Crystal, Case, Functional, Remark, Molecular ΔE_ads (negative for binding) [eV]
"model SiOCH: methylated a-SiO2, 2.8 Si-CH3 nm⁻², 1.4 OH nm⁻²", "(1,3-cyclohexadiene)(p-cymene)ruthenium adsorbed on a full inhibitor layer of bis(dimethylamino)dimethylsilane (bound by SiMe2(NMe2)2 + H* → SiC4H12N* + C2H7N; 0.7 per nm²), in-plane cell area 1.45 nm²", r2SCAN+rVV10, not checked against measurements; one patch of a glass that a learned potential made; the slab may have a lower form, -0.84